Calculated properties

Cu in Fm-3m, In-Rh pair (In on Cu's site and Rh on Cu's site), 108-site supercell, 3.55 Å apart, on lattice sites 3.57 Å apart, sharing 4 host neighbours | DFT (r2SCAN) | nearest Rh–Cu separation 2.56 Å | off-centre shift of rhodium relative to its lattice site 0.00 Å